Simulation summary

Within HSE, the (110) surface of Nb2MoCo [Fm-3m] (4.4 Å film) is found to have an electronic density of states near the Fermi level (within about 0.2 eV) of 0.617 states/eV per atom, an electron spin polarization in an energy window around E<sub>F</sub> of 35.00 % and a largest atomic spin magnetic moment of 1.780 μ_B. BaNiGa<sub>3</sub> (100) [I4mm, #107] (4.4 Å film) was studied in GGA-PBEsol, where its electronic density of states near the Fermi level (within about 0.2 eV) equals 0.848 states/eV per atom. The (001) surface of BaPt4In6 [I-42m] (5.0 Å film) was studied in GGA-PBEsol, where its electronic density of states near the Fermi level (within about 0.2 eV) equals 0.675 states/eV per atom. A sheet of Hf<sub>3</sub>S<sub>2</sub>SeTe<sub>3</sub> [P31m, #157] (2 layers) was studied in DFT-LDA, where its electronic density of states near the Fermi level (within about 0.2 eV) equals 0.217 states/eV per atom. Ti<sub>3</sub>Ni<sub>2</sub>Si<sub>4</sub> (001) [C2/m, #12] (6.8 Å film) was studied in r²SCAN+rVV10, where its electronic density of states near the Fermi level (within about 0.2 eV) equals 0.690 states/eV per atom. La<sub>2</sub>CoSi (11-20) [R3m, #160] (4.0 Å film) was studied in r²SCAN, where its electronic density of states near the Fermi level (within about 0.2 eV) equals 0.823 states/eV per atom. Within WC, Sr3Ca4 [I4/mmm] is found to have an electronic density of states near the Fermi level (within about 0.2 eV) of 1.198 states/eV per atom. Hf<sub>3</sub>Ru<sub>2</sub>Ir (110) [P4/mmm, #123] (9.2 Å film) was studied in r²SCAN, where its electronic density of states near the Fermi level (within about 0.2 eV) equals 0.415 states/eV per atom.